Computed values

- an extra Na atom in amorphous Cu50Zr50, relaxed from the largest voids, mean over sites: DFT (r2SCAN) (remark: a learned potential made the glass) local moment on the Na atom at its resting site 0 Bohr magnetons, shortest Na–X distance (X = any atom), relaxed geometry 2.63 Å
- MoSi2 (I4/mmm), added Na atom, having taken the site of one Si, which it pushed off: DFT (r2SCAN) Na site moment, m(Na) 0 Bohr magnetons, relaxation volume ΔV_rel 23.5 Å^3, shortest sodium-silicon distance 2.24 Å, shortest sodium-molybdenum distance 2.49 Å